Simulation summary

At the DFT (PBEsol) level, the (010) surface of TlTaS3 (space group Pnma) (5.2 Å film) shows a γ_surf of 0.48 J m-2.
According to DFT (PBE), a (101̄0)-oriented alpha-MnTe surface (space group No. 194) (film thickness 14.6 Å) (remark: not the ground state) has a magnetization M of 2.06 μB/atom.
At the DFT (PBE) level, a (112̄0)-oriented surface of rhombohedral ScZnAlO₄ (scandium zinc aluminum oxide) (space group No. 160) (film thickness 8.0 Å) shows an ionization potential of 5.76 eV.
At the AM05 level, a (111) film of NbZn3 (about 9 Å thick, with Ag for the outermost Zn) shows a work function of 4.52 eV.
At the revPBE level, neutral interstitial nitrogen (Nᵢ) in tetragonal MnS (manganese sulfide) (space group No. 119) (periodic cell with 32 atoms) shows a net spin magnetic moment per cell of 1 μB and a largest on-site spin moment of 4.389 μB.
According to DFT-LDA, orthorhombic BrIn₂P (space group No. 31) has a bulk elastic modulus of 21 GPa.
At the DFT (PBEsol) level, a (112̄0)-oriented rhombohedral ordered AgTa₀.₅Nb₀.₅O₃ surface (space group No. 148) (film thickness 10.9 Å) shows a mean nearest-neighbour distance of 1.959 Å, a separation of the film's two opposite outermost atomic planes of 10.39 Å and a minimum interatomic distance of 1.824 Å.
According to DFT (r2SCAN), a (110)-oriented rock-salt BrRb surface (film thickness 12.4 Å) has a γ_surf of 0.23 J m-2.
According to PW91, a (112̄0)-oriented surface of hexagonal VSe (vanadium selenide) (space group No. 194) (film thickness 5.5 Å) (remark: not the ground state) has a magnetization M of 0.27 μB/atom.
According to DFT (PBE), a neutral vacant nitrogen site (VN) (site 3 of 3) in trigonal AlB₅N₆ (space group No. 157) (periodic cell with 36 atoms) (remark: doubtful) has a net spin magnetic moment per cell of 0.125 μB and a largest on-site spin moment of 0.007 μB.
According to DFT-LDA, a sheet of LuTlAsCl (space group R3m) (4 layers) (remark: doubtful) has an electron affinity (EA) of 5.20 eV.
At the DFT (PBE) level, a (010)-oriented surface of monoclinic Ru₂PtNi intermetallic (space group No. 12) (film thickness 8.1 Å) shows a theoretical energy band gap of 0.00 eV.